VPt3 (Pm-3m) by mBEEF -> density of states within about 0.4 eV of the Fermi level 0.837 states/eV per atom, spin polarisation near the Fermi level 55.69 %, largest spin moment on one atom 1.816 μB; vs measured: VPt3 (phase not stated): ordered moment = 1 μB (for V, 1.7 K, atomically ordered)
hexagonal Ni₇Sn (P6̄m2, hexagonal), Au(Ni) defect (site 1 of 3), 1 in every 21 substituted by PBEsol -> substitution energy -0.11 eV